Simulation summary

Task: estimate the RPBE//r2SCAN+rVV10 result for the reaction AsH3(g) → AsH2* + H* (dissociative adsorption; AsH2 goes to the Si atom and H to the Ge atom) at two neighbouring rebonded atoms at a step's foot (bare Si and bare Ge) on stepped silicon (001)-(2×1) surface, rebonded SB edge structure, all other surface sites capped by H (4.73 nm² supercell) (remark: not checked against measurements).
Answer: ΔE_ads before reaction (negative if bound) -0.55 eV and product energy referenced to the separated reactants -1.91 eV

Q: What does ωB97X-D3(BJ) give for the product complex of the gas-phase reaction Si(OCH3)3(CH2CH2CH3) + Si(OH)(NH2)3 → Si(NH2)3(OSi(OCH3)2(CH2CH2CH3)) + CH3OH (singlet; second reactant: a molecular model of a silanol on nitride; surface modeled: silicon nitride)?
A: The ΔS with respect to the free reactants at 298 K and 1 bar is -183.6 J/(mol K) and the sum of Hirshfeld charges on the atoms of the first reactant is -0.02 e.

Task: estimate the HSE06 on r2SCAN geometries result for an In atom (neighbours O at 2.04, 2.06, 2.07 and 2.08 Å; nearest metal In at 3.31 Å; 2.78 Å from the defect) at an O vacancy (charge +1; the missing O was bonded to 2 In, 1 Ga and 1 Zn; nearest metals In at 1.9 Å, Zn at 2.2 Å, Ga at 2.3 Å, In at 2.8 Å and Zn at 3.7 Å) in amorphous In-Ga-Zn oxide (In:Ga:Zn = 2:1:3) (remark: a learned potential made the glass; this form is never the stable one in HSE06).
Answer: s-channel spin population in the atom's projector augmented-wave sphere 0.003 electrons, p-projected spin density integrated over the atomic PAW sphere 0.000 electrons and on-site d spin population (PAW sphere) 0.002 electrons

Task: estimate the HSE06 on r2SCAN geometries result for an O atom (bonded to 1 In, 1 Ga and 2 Zn at 1.91 to 2.12 Å) in amorphous 1:1:2 indium-gallium-zinc oxide (pristine, quenched model 3) (remark: such values missed their lab check; a learned potential made the glass).
Answer: ¹⁷O quadrupole coupling C_Q (eQV_zz/h) 2.33 MHz

Q: What does r²SCAN give for an O atom (bonded to 1 Ga and 2 Zn; 3.25 Å from the defect) at an O vacancy holding one H (charge -1; as H on metal; the missing O was bonded to 1 In and 2 Ga; nearest metals Ga at 1.6 Å, In at 2.1 Å, Ga at 2.5 Å, Zn at 3.4 Å and In at 3.5 Å) in amorphous InGaZnO4 of low density (5.53 g/cm³) (remark: such values missed their lab check; a learned potential made the glass; metals trap two of the electrons, and in HSE06 such forms are almost never as stable as charge +1; includes a lasting rearrangement of the glass)?
A: The ¹⁷O quadrupole coupling C_Q (eQV_zz/h) is 4.28 MHz and the quadrupolar asymmetry is 0.81.

Task: estimate the dielectric-dependent range-separated hybrid r2SCAN result for Hf on W's site beside an adatom of H in free-standing monolayer 2H-WS2 (remark: depends on the cell's size; the same atoms are lower as another defect; such values missed their lab check).
Answer: (+1/0) defect level above the top of the valence band 0.17 eV, (+1/0) defect level below the bottom of the conduction band 2.75 eV and ε(+1/0) vs. vacuum -6.26 eV

Task: estimate the r2SCAN+rVV10 result for a Pca2_1 HfO2 (101) slab in vacuum (8 cation layers) (c as the polar axis, uptake of 1 HCl per surface in a 36 Å² cell) (remark: not checked against measurements; it may have no barrier to the lower form; only metastable).
Answer: polar displacement ratio u_mid/u_bulk (mid-film component along u_bulk) 52 %, mid-film cation–anion polar displacement (in-plane magnitude) 0.153 angstrom and mid-slab polar offset of cations from anions in the direction of the positive surface 0.063 angstrom

Task: estimate the transition-state theory on rev-vdW-DF2//r2SCAN+rVV10 result for the reaction Ru(EtCp)(NC4H4) → Ru(EtCp)* + NC4H4* (Ru(EtCp)(NC4H4) = (ethylcyclopentadienyl)(pyrrolyl)ruthenium) at a full inhibitor layer of aniline (bound by aniline → C6H6N* + ½ H2; 1.9 per nm²), less one molecule per cell, on clean Ru(0001) surface (1.57 nm² slab cell, gas phase at 10 Pa) (remark: not checked against measurements; with estimated vibrations).
Answer: Arrhenius activation energy of the reaction from the adsorbed state at 250 °C 0.82 eV, log10[k(250 °C)/s⁻¹] for the adsorbed precursor state reacting 5.2, decadic logarithm of the reverse reaction rate constant, k in s⁻¹, at 250 °C 11.2 and log10 of the forward turnover frequency in s⁻¹ at 250 °C, neglecting the reverse reaction 4.1